Simulation summary

| formula | system | theory | remark | result |
|---|---|---|---|---|
| gas-phase dissociative electron attachment e⁻ + InMe(dmp) → InMe + dmp⁻ | dmp: 3-dimethylaminopropyl | B2GP-PLYP-D3(BJ)//ωB97X-D3(BJ) | not checked against measurements | thermochemical onset at 0 K 1.57 eV |
| bare Si(100), with buckled dimers (p(2×2)) | reaction AlMe3 → AlMe2* + Me* (dissociative adsorption), in-plane supercell area of 1.18 nm² | r2SCAN+rVV10 | - | d(Al–Si) of the new bond in the product 2.43 Å; d(C–Si) of the new bond in the product 1.88 Å |